Compound; Case; Theory; Remark; Result
gaseous Ru(NMe2)2; name: bis(dimethylamido)ruthenium; ωB97M-V without VV10//ωB97X-D3(BJ); -; dipole moment 0.83 D
a-La2Si2O7; reaction La-O + H2O → La-OH + H-O of one molecule with one La-O bond, attack at the La of one LaO7 unit, on a typical 2.51 Å bond whose leaving O is linked to 1 Si and 2 La at 97° and 136° to it; r2SCAN+rVV10; "a learned potential made the glass; other bonds change too"; "zero-point correction to the energy of the molecule beside the bond before it reacts (relative to the free gas and the empty glass) 0.07 eV; zero-point correction to the transition-state energy (relative to the free gas and the empty glass) 0.08 eV; zero-point correction to the reaction energy (from the free gas and the empty glass) 0.10 eV"
B-substituted wurtzite Ga0.75Sc0.25N (12.5% cation-site substitution); unstressed, disorder represented by a single Ga30Sc12B6N48 quasirandom cell; hybrid DFT (HSE06); not checked against measurements; "lattice constant a 3.238 Å; lattice constant c 5.023 Å"
anatase-phase TiO2 with 2 Dy substituted for Ti and 1 O atom removed in a cell of 12 formula units; most stable of the configurations tested, unstressed P1 structure, axes as in ideal anatase with a ≤ b, single-domain constant-strain values at 0 K; DFT (LDA); "the same calculation in r2SCAN+rVV10 missed its lab check; the anatase cell is partly reconstructed"; "lowest principal static permittivity 22.4; middle principal static permittivity 24.4; highest principal static permittivity 31.9"
amorphous Ga-Zn oxide (Ga:Zn = 2:1); "Ga atom (neighbours O at 1.82, 1.85, 1.86 and 1.86 Å; nearest metal Zn at 2.93 Å), defect-free, quenched sample 1"; DFT (r2SCAN); "not checked against measurements; a learned potential made the glass"; initial-state Ga 1s binding-energy shift (relative to its element's mean in the defect-free film) -0.50 eV
a-InGaZnO4 cooled at a rate of 270 × 10¹² K/s; O atom (bonded to 1 In and 3 Zn at 2.01 to 2.19 Å), pristine, quenched model 5; DFT (r2SCAN); "such values missed their lab check; a learned potential made the glass"; "quadrupole coupling C_Q of ¹⁷O -2.17 MHz; field-gradient asymmetry η 0.56"
isolated neutral Ne–Br atom pair; lowest-energy state found, classical scattering from the repulsive branch, as a function of c.m. collision energy; scalar-relativistic Hartree-Fock; not checked against measurements; "momentum-transfer cross section (at 100 eV) 2.86 Å²; momentum-transfer cross section (at 300 eV) 1.70 Å²; momentum-transfer cross section (at 1000 eV) 0.831 Å²; momentum-transfer cross section (at 3000 eV) 0.374 Å²"
aqueous conversion of [Zn(C2H4NO2)(H2O)4]⁺ (octahedral, singlet, ligand bound by 1 O on N and 1 carbonyl O, protonated at amide N) to [Zn(C2H4NO2)(H2O)3]⁺ (trigonal bipyramidal, singlet, ligand bound by 1 O on N and 1 carbonyl O, protonated at amide N); "balanced by liquid water; ligand, in any protonation state: acetohydroxamate"; ωB97M-V/SMD//B3LYP-D4 with no outer waters; not checked against measurements; standard Gibbs energy change at 25 °C 4.9 kJ/mol